First-principles data

Formula; System; Functional; Remark; Charge transition level above the a-InGa3Zn2O8 VBM for 0 → +1, at the fixed geometry of the initial charge state [eV]; Reorganisation energy released in charge state +1 after vertical charge transition from 0 [eV]; Configuration coordinate displacement ΔQ for the +1/0 transition [amu^½ Å]
titanium substituting for aluminum near the interface of amorphous Al2O3 on amorphous InGa3Zn2O8; 0.0 Å from interface 1 in a-InGa3Zn2O8, coordinated by 5 O; HSE06 hybrid DFT; "one site in one model; one charge is only metastable; the glass itself may hold the carrier"; 2.43; 1.30; 3.7